{"formula": "CH3CH2CHC adsorbed on N/Ti-terminated TiN(100)", "xc": "rev-vdW-DF2", "minimum adsorbate–surface C–N distance [Å]": 1.40, "minimum adsorbate–surface C–Ti distance [Å]": 2.11, "longest intra-adsorbate C-C bond length [Å]": 1.53}